CaSn2Cu3O6 [P4mm]; rev-vdW-DF2; density of states within about 0.4 eV of the Fermi level 0.393 states/eV per atom
Hg3Zn3SeTe5 [P3m1]; PET-MAD-S 1.6 (machine-learned potential); formation energy -0.4 eV/atom
Bi6O8S [R-3]; OFR2 (remark: doubtful: it includes the strain energy of another functional's geometry); formation energy -1.2 eV/atom
SnPt4S3Se7 [P3m1]; HSE06+D3(BJ) (remark: doubtful: it includes the strain energy of another functional's geometry); formation energy -0.4 eV/atom
NiFe6Ge6 [Immm]; r2SCAN meta-GGA; formation energy 0.0 eV/atom
Ba5SnS6 [C2/m]; PET-OMat-S (machine-learned potential); formation energy -1.8 eV/atom
Rb2MgCdF6 [Fm-3m], -2% biaxial strain in the (001) plane; HSE06 hybrid DFT; volume 15 Å³/atom
AuIF6 [R-3]; HSE06 hybrid DFT (remark: doubtful: it includes the strain energy of another functional's geometry); formation energy -1.2 eV/atom
Ag2CuIn2 [I4/mmm]; SevenNet-0 (machine-learned potential) (remark: doubtful: the cell is unstable against strain in DFT); elastic constant C11 63.09 GPa; elastic constant C12 68.93 GPa; elastic constant C13 58.21 GPa; elastic constant C33 67.35 GPa; elastic constant C44 -10.41 GPa
B2 IrAl [Pm-3m]; HSE06 hybrid DFT; bulk modulus 258 GPa
Ca2ZrS2Se2 [I4/mmm]; DFT-LDA; density of states within about 0.2 eV of the Fermi level 0.091 states/eV per atom
Cd2SiTe4 [I-42m], on the lattice of Hg2SiTe4; GGA-PBEsol; mean distance to the nearest neighbour 2.608 Å; mean distance from the Cd site to its 4 nearest neighbours 2.812 Å